At the PET-MAD (on structures that it relaxed, not DFT) level, the tetragonal DyNi2Ge2(103) surface (space group #139) shows a barrier to splitting gaseous N2 by a learned potential, which relaxed the structures of 2.25 eV and a barrier to splitting adsorbed N2 by a learned potential, which relaxed the structures of 2.67 eV.